Computed values

We ran PBEsol on Mn3Si2Al in Cmmm, orthorhombic (lattice fixed to that of Mn3Ga2Al) and found that its density of states within about 0.2 eV of the Fermi energy is 0.597 states/eV per atom, its electron spin polarization in an energy window around EF is -40.24 % and its largest local magnetic moment (spin contribution) is 2.074 μ_B.
We ran BLYP on Nb2Si in I4/mcm, tetragonal and found that its density of states within about 0.2 eV of the Fermi energy is 0.789 states/eV per atom.
We ran r2SCAN+rVV10 on Y2TiInN in P4/mmm (on the lattice of Y2HfInN) and found that its density of states within about 0.2 eV of the Fermi energy is 0.412 states/eV per atom, its electron spin polarization in an energy window around EF is 27.38 % and its largest local magnetic moment (spin contribution) is 1.044 μ_B.
We ran HSE06 on Mo3Ag2Cu3 in Amm2, orthorhombic and found that its density of states within about 0.2 eV of the Fermi energy is 0.357 states/eV per atom.